## silicon diselenide (P2₁/c), missing Si atom, site 4e at 0.16 0.15 0.28
r²SCAN+rVV10 with HSE06 band edges results
remark: further charges may be stable
zero phonon line (hole capture at charge -1): 2.18 eV
relaxation energy (hole capture at charge -1): 1.11 eV
mean phonon energy (hole capture at charge -1): 18 meV
lower bound on the Huang Rhys factor (hole capture at charge -1): 60.7
classical barrier to nonradiative capture (hole capture at charge -1): 0.26 eV
emission peak if radiative (hole capture at charge -1): 1.07 eV

## HfTi3O8 (P-1), N on O's site, site 2i at 0.04 0.04 0.38
r²SCAN with HSE06 band edges results
remark: further charges may be stable
zero phonon line (electron capture at charge 0): 2.92 eV
relaxation energy (electron capture at charge 0): 1.03 eV
mean phonon energy (electron capture at charge 0): 60 meV
lower bound on the Huang Rhys factor (electron capture at charge 0): 17.2
classical barrier to nonradiative capture (electron capture at charge 0): 0.88 eV
emission peak if radiative (electron capture at charge 0): 1.90 eV